{"compound": "ZnThF6", "space_group": "R-3m", "method": "HSE06, on the structure from r2SCAN", "HSE06 electronic dielectric constant": 2.74}
{"compound": "Cr16O23", "space_group": "C2", "method": "HSE06, on the structure from r2SCAN+U", "HSE06 electronic dielectric constant": 6.61}
{"compound": "La3Ge6N11", "space_group": "P4bm", "method": "HSE06, on the structure from r2SCAN", "HSE06 electronic dielectric constant": 5.22}
{"compound": "SnTe", "space_group": "Pnma", "observed": "SnTe (cubic, Fm-3m): electronic permittivity = 46.3 (298 K)", "method": "HSE06, on the structure from r2SCAN+rVV10", "HSE06 electronic dielectric constant": 19.24}
{"compound": "two-layer pseudowollastonite (CaSiO3)", "method": "HSE06, on the structure from r2SCAN", "HSE06 electronic dielectric constant": 2.63}
{"compound": "Gd3BiMnTi3O14", "space_group": "R-3m", "method": "HSE06, on the structure from r2SCAN", "HSE06 electronic dielectric constant": 5.69}
{"compound": "ZrSnO3", "space_group": "R3m", "method": "HSE06, on the structure from r2SCAN", "HSE06 electronic dielectric constant": 5.03}
{"compound": "TeSeO4", "space_group": "Pmc2_1", "method": "HSE06, on the structure from r2SCAN+rVV10", "HSE06 electronic dielectric constant": 4.25}
{"compound": "CaNb2O6", "space_group": "C2/m", "method": "HSE06, on the structure from r2SCAN", "HSE06 electronic dielectric constant": 3.75}
{"compound": "rutile TiO2", "observed": "electronic permittivity = 7 (rutile)", "method": "HSE06, on the structure from r2SCANh", "HSE06 electronic dielectric constant": 6.03}
{"compound": "IrTa3O9", "space_group": "P6_322", "method": "HSE06, on the structure from r2SCANh", "HSE06 electronic dielectric constant": 5.57}
{"compound": "La3Ti2Ge4N11", "space_group": "P4bm", "method": "HSE06, on the structure from r2SCAN", "HSE06 electronic dielectric constant": 5.64}
{"compound": "OsPS", "space_group": "P2_1/c", "method": "HSE06, on the structure from r2SCAN+rVV10", "HSE06 electronic dielectric constant": 13.58}
{"compound": "HfSnS3", "space_group": "P2_1/c", "method": "HSE06, on the structure from r2SCAN+rVV10", "HSE06 electronic dielectric constant": 8.77}
{"compound": "GdAu3O6", "space_group": "P-3m1", "method": "HSE06, on the structure from r2SCAN", "HSE06 electronic dielectric constant": 5.29}
{"compound": "SbSe2", "space_group": "C2/m", "method": "HSE06, on the structure from r2SCAN+rVV10", "HSE06 electronic dielectric constant": 13.31}
{"compound": "LiLuF4", "space_group": "I4_1/a", "method": "HSE06, on the structure from r2SCAN", "HSE06 electronic dielectric constant": 2.20}
{"compound": "TeS2", "space_group": "R-3m", "method": "HSE06, on the structure from r2SCAN+D4", "HSE06 electronic dielectric constant": 13.65}
{"compound": "Y2Si3O3N4", "space_group": "P-421m", "method": "HSE06, on the structure from r2SCAN", "HSE06 electronic dielectric constant": 4.01}
{"compound": "Gd3Ga5O12", "space_group": "Ia-3d", "method": "HSE06, on the structure from r2SCAN", "HSE06 electronic dielectric constant": 3.75}
{"compound": "CsLiZrS3", "space_group": "Cmcm", "method": "HSE06, on the structure from HSEsol", "HSE06 electronic dielectric constant": 5.40}
{"compound": "GdBiFe2O6", "space_group": "Pmc21", "method": "HSE06, on the structure from r2SCAN", "HSE06 electronic dielectric constant": 5.95}
{"compound": "SeO2", "space_group": "P4_12_12", "method": "HSE06, on the structure from r2SCAN+rVV10", "HSE06 electronic dielectric constant": 4.45}
{"compound": "Mn2PtO6", "space_group": "Pbcn", "method": "HSE06, on the structure from r2SCAN+U", "HSE06 electronic dielectric constant": 8.64}